Task: estimate the PBE result for PtNi₃ [#12] (uniaxial ε_[010] = +2%, ε⊥ = 0).
Answer: density of states within about 0.2 eV of the Fermi level 1.642 states/eV per atom, spin polarisation near the Fermi level -69.98 %, largest spin moment on one atom 0.708 μB, energy relative to the unstrained cell 4.340 meV/atom and uniaxial stress, positive in tension 5.772 GPa

Task: estimate the PBE result for ordered Hf₀.₅Ti₀.₅N [#59].
Answer: lattice constant a 3.125 Å, lattice constant b 4.414 Å, lattice constant c 6.227 Å, density 9.834 g/cm³, mean distance to the nearest neighbour 2.170 Å and shortest distance from Hf to its first shell of neighbours 2.190 Å